Within DFT (r2SCAN), brittle cleavage along a (001) sheet of Sb solutes occupying Si lattice sites in molybdenum disilicide in I4/mmm (C11b structure, 2.44 Sb per nm² or 1 per 4 primitive cells of the plane, charge-neutral cell, cleaved between atomic planes 1.33 Å apart, Si-terminated on both sides) (remark: not checked against measurements) is found to have a change in work of separation per Sb solute atom vs. the undoped crystal, without surface relaxation of -2.11 eV, an ideal cleavage strength (rigid separation) of 31.3 GPa and a relative shift of the maximum traction from the pure-crystal value of -11.4 %.